Cu5O4 in C2/m | r²SCAN+U | density: 6.29 g/cc | energy relative to competing phases: 56 meV/atom
Ti3SiO6 in P4/nmm | r²SCAN+U | density: 3.11 g/cc | energy relative to competing phases: 234 meV/atom
Hf6Ge in Cmcm | r²SCAN | density: 12.70 g/cc | energy relative to competing phases: 155 meV/atom | atomization energy per atom: 6.16 eV per atom
ScGa3O3 in P-31m | r²SCAN | density: 4.62 g/cc | atomization energy per atom: 4.84 eV per atom | density of states at the Fermi energy: 0.086 per eV per atom
SrW5Ge3 in C2/c | r²SCAN | density: 11.35 g/cc | energy relative to competing phases: 86 meV/atom | atomization energy per atom: 6.02 eV per atom | density of states at the Fermi energy: 0.30 per eV per atom
W2Au3P5 in Pmn2_1 | r²SCAN+rVV10 | density: 11.39 g/cc | energy relative to competing phases: 189 meV/atom | atomization energy per atom: 4.68 eV per atom | density of states at the Fermi energy: 0.35 per eV per atom
BiCuO2F in P4mm | r²SCAN | density: 7.78 g/cc | energy relative to competing phases: 66 meV/atom | atomization energy per atom: 3.96 eV per atom
ScRuN in P4/mmm | r²SCAN | density: 7.20 g/cc | energy relative to competing phases: 232 meV/atom | atomization energy per atom: 6.26 eV per atom | density of states at the Fermi energy: 0.21 per eV per atom